Q: What does LAK on r2SCAN geometries give for a Ga atom (bonded to 4 O at 1.85 to 1.91 Å) in low-density a-InGaZnO₄ (ρ = 5.53 g/cm³) (defect-free quenched configuration #1) (remark: such values missed their lab check; a learned potential made the glass)?
A: The ⁷¹Ga quadrupole coupling C_Q (eQV_zz/h) is 14.2 MHz.

Q: What does HSE06 on r2SCAN geometries give for a Ga atom (bonded to 4 O at 1.78 to 1.88 Å) in amorphous-phase Ga₂O₃ (defect-free quenched configuration #3) (remark: such values missed their lab check; a learned potential made the glass; the sign means little, as η is near 1)?
A: The ⁷¹Ga quadrupole coupling C_Q (eQV_zz/h) is 17.6 MHz.

Q: What does r²SCAN give for a Ga atom (bonded to 4 O; 3.60 Å from the defect) at interstitial H (charge -1; as H on metal; nearest metals Ga at 1.6 Å, In at 1.9 Å, Ga at 2.7 Å, Zn at 3.1 Å and Ga at 3.2 Å) in amorphous indium gallium zinc oxide with an atomic ratio of In:Ga:Zn = 2:2:1 (remark: such values missed their lab check; a learned potential made the glass; usually not the lowest form at this charge)?
A: The ⁷¹Ga quadrupole coupling C_Q (eQV_zz/h) is 14.1 MHz and the η_Q is 0.53.

Q: What does r²SCAN give for a Ga atom (bonded to 4 O; to 5 O without the defect; 3.22 Å from the defect) at an O vacancy holding one H (charge -1; as H on metal; the missing O was bonded to 2 In and 1 Ga; nearest metals In at 1.8 Å, In at 2.2 Å, Ga at 2.9 Å, Ga at 3.2 Å and Ga at 3.2 Å) in amorphous ternary oxide containing indium and gallium in a mole ratio of 2 to 1 (remark: such values missed their lab check; a learned potential made the glass; it may ionize in a larger cell; metals trap two of the electrons, and in HSE06 such forms are almost never as stable as charge +1; the sign means little, as η is near 1)?
A: The ⁷¹Ga quadrupole coupling C_Q (eQV_zz/h) is -17.9 MHz and the η_Q is 0.97.

Task: estimate the r²SCAN result for a Ga atom (bonded to 4 O at 1.83 to 1.90 Å) (the lower in coupling of 2 such) in amorphous indium gallium zinc oxide with an atomic ratio of In:Ga:Zn = 1:3:2 (defect-free quenched configuration #1) (remark: such values missed their lab check; a learned potential made the glass).
Answer: ⁷¹Ga quadrupole coupling C_Q (eQV_zz/h) -22.0 MHz and η_Q 0.87

Q: What does r²SCAN give for a Ga atom (bonded to 4 O; to 5 O without the defect; 2.69 Å from the defect) at interstitial H (charge -1; as a hydroxyl; nearest metals Ga at 2.4 Å, Ga at 2.7 Å, In at 2.7 Å, Ga at 2.9 Å and Ga at 3.6 Å) in amorphous In-Ga oxide (In:Ga = 1:5) (remark: such values missed their lab check; a learned potential made the glass; metals trap two of the electrons, and in HSE06 such forms are almost never as stable as charge +1; includes a lasting rearrangement of the glass)?
A: The ⁷¹Ga quadrupole coupling C_Q (eQV_zz/h) is -23.2 MHz and the η_Q is 0.61.

Task: estimate the HSE06 on r2SCAN geometries result for a Ga atom (bonded to 5 O; to 4 O without the defect; 3.73 Å from the defect) at an O vacancy holding one H (charge -1; as H on metal; the missing O was bonded to 3 Ga; nearest metals Ga at 1.5 Å, Ga at 1.6 Å, Ga at 2.1 Å, Ga at 2.7 Å and Ga at 3.4 Å) in amorphous indium gallium zinc oxide with an atomic ratio of In:Ga:Zn = 1:4:1 (remark: such values missed their lab check; a learned potential made the glass; metals trap two of the electrons, and in HSE06 such forms are almost never as stable as charge +1).
Answer: ⁷¹Ga quadrupole coupling C_Q (eQV_zz/h) -20.4 MHz